Simulation summary

Task: estimate the r2SCAN, with independent particles result for U2Ir3Ga (space group P63/mmc).
Answer: extinction coefficient k of the film at 248 nm 2.58 and Re(ñ) of the film at 248 nm 1.98

Q: What does r2SCAN, with independent particles give for L12 Cu3Ag?
A: The extinction coefficient k of the film at 248 nm is 2.01 and the Re(ñ) of the film at 248 nm is 1.26.

Task: estimate the r2SCAN with the gap of HSE06, with independent particles result for orthorhombic manganese vanadium oxide MnV2O5 (space group #63).
Answer: extinction coefficient k of the film at 248 nm 0.49 and Re(ñ) of the film at 248 nm 2.57

Task: estimate the r2SCAN+U with the gap of HSE06, with independent particles result for Ni2V4O9 (space group Cc).
Answer: extinction coefficient k of the film at 248 nm 0.88 and Re(ñ) of the film at 248 nm 2.51

Q: What does r2SCAN+U with the gap of HSE06, with independent particles give for monoclinic sodium copper iron oxide Na3CuFe2O6 (space group #12)?
A: The extinction coefficient k of the film at 248 nm is 0.55 and the Re(ñ) of the film at 248 nm is 1.95.

Q: What does r2SCAN, with independent particles give for rock-salt ScP (space group #225)?
A: The extinction coefficient k of the film at 248 nm is 2.24 and the Re(ñ) of the film at 248 nm is 2.22.

Q: What does r2SCAN+U with the gap of HSE06, with independent particles give for Bi2Fe4O9 (space group Pbam)?
A: The extinction coefficient k of the film at 248 nm is 0.85 and the Re(ñ) of the film at 248 nm is 2.77.

Q: What does r2SCAN, with independent particles give for Cu (space group Fm-3m)?
A: The extinction coefficient k of the film at 248 nm is 1.86 and the Re(ñ) of the film at 248 nm is 1.82.

Q: What does r2SCAN, with independent particles give for tetragonal Ta2Os5SiB2 (space group #127)?
A: The extinction coefficient k of the film at 248 nm is 2.90 and the Re(ñ) of the film at 248 nm is 2.94.

Task: estimate the r2SCAN, with independent particles result for orthorhombic yttrium zirconium nitride Y3ZrN4 (space group #65).
Answer: extinction coefficient k of the film at 248 nm 0.77 and Re(ñ) of the film at 248 nm 2.43

Q: What does r2SCAN+U with the gap of HSE06, with independent particles give for orthorhombic CrSbO4 (space group #65)?
A: The extinction coefficient k of the film at 248 nm is 0.18 and the Re(ñ) of the film at 248 nm is 2.48.

Q: What does r2SCAN, with independent particles give for cubic intermetallic MgAg2Sn (space group #225)?
A: The extinction coefficient k of the film at 248 nm is 2.06 and the Re(ñ) of the film at 248 nm is 0.48.